{"formula": "TiMo2Se6", "sg": "P3m1, #156", "case": "point defect V_Se^0 (site 3 of 6), 36-site supercell", "xc": "r2SCAN+rVV10", "DOS near E_F (about ±0.4 eV) [states/eV per atom]": 0.246}
{"formula": "Pd7Au2", "sg": "P-31m, #162", "case": "point defect Au_Pd^0 (next to 2 Au and 10 Pd), 27-site supercell", "xc": "hybrid DFT (HSE06)", "DOS near E_F (about ±0.4 eV) [states/eV per atom]": 0.963}
{"formula": "TaW2MoSe8", "sg": "P-6m2", "case": "neutral Se vacancy (site 2 of 4), 36-atom cell", "xc": "r2SCAN+rVV10", "DOS near E_F (about ±0.4 eV) [states/eV per atom]": 0.214}
{"formula": "Hf3N", "sg": "P6322", "case": "Zr substituting for Hf, 1 in 18", "xc": "optB88-vdW", "DOS near E_F (about ±0.4 eV) [states/eV per atom]": 0.576}
{"formula": "Ru3Ni", "sg": "P-6m2, #187", "case": "point defect Au_Ni, substitution level 1/9", "xc": "DFT-PBEsol", "DOS near E_F (about ±0.4 eV) [states/eV per atom]": 1.002}
{"formula": "Ag10In3SnSb2", "sg": "Pm, #6", "case": "point defect V_In^0 (next to 12 Ag), 32-site supercell", "xc": "SOGGA", "remark": "doubtful: a label or description may not fit the structure that was computed", "DOS near E_F (about ±0.4 eV) [states/eV per atom]": 0.332}
{"formula": "PuGe3", "sg": "Pm-3m, #221", "case": "point defect Si_Ge, dopant: Si, 8.33%", "xc": "hybrid DFT (HSE06)", "remark": "not the ground state; doubtful: the cells may be in different spin or electronic states, so their differences needn't come from the stated change", "DOS near E_F (about ±0.4 eV) [states/eV per atom]": 0.467, "spin polarisation near the Fermi level [%]": 12.58, "net spin magnetic moment per cell [μ_B]": 20.82, "maximum site-projected spin moment [μ_B]": 4.836}
{"formula": "B2 RuAl", "case": "point defect As_Ru, dopant: As, 12.5%", "xc": "DFT (r2SCAN)", "remark": "doubtful: the k-mesh, or the interpolation on it, may be too coarse", "DOS near E_F (about ±0.4 eV) [states/eV per atom]": 0.520}
{"formula": "ScPd6Sn2", "sg": "P-62m, #189", "xc": "DFT-PBEsol", "DOS near E_F (about ±0.4 eV) [states/eV per atom]": 0.317}
{"formula": "VNi5In", "sg": "P4/mmm, #123", "xc": "DFT-PBEsol", "DOS near E_F (about ±0.4 eV) [states/eV per atom]": 0.723}
{"formula": "Mn5Si3-type Y5Si3", "case": "point defect Pt_Si, substitution level 1/12", "xc": "r2SCAN+SOC", "DOS near E_F (about ±0.4 eV) [states/eV per atom]": 0.618}
{"formula": "Ti5Si3", "sg": "P6_3/mcm, #193", "case": "point defect C_Si, dopant: C, 16.7%", "xc": "hybrid DFT (HSE06)", "DOS near E_F (about ±0.4 eV) [states/eV per atom]": 0.429}
{"formula": "IrZnGa", "sg": "P-62m, #189", "case": "point defect V_Zn^0, 27-site supercell", "xc": "hybrid DFT (HSE06)", "DOS near E_F (about ±0.4 eV) [states/eV per atom]": 0.296}
{"formula": "G-phase MnAl12", "case": "point defect Sn_Al, substitution level 1/24", "xc": "HISS", "DOS near E_F (about ±0.4 eV) [states/eV per atom]": 0.218}
{"formula": "Sn3Ge3Si2", "sg": "Pm, #6", "case": "point defect Tl_Sn (next to 2 Ge, 1 Si and 1 Sn), substitution level 1/12", "xc": "r2SCAN+D3(BJ)-ATM", "DOS near E_F (about ±0.4 eV) [states/eV per atom]": 0.134}
{"formula": "Sc4CoPd2Zn", "sg": "R-3m, #166", "xc": "hybrid DFT (HSE06)", "DOS near E_F (about ±0.4 eV) [states/eV per atom]": 0.459}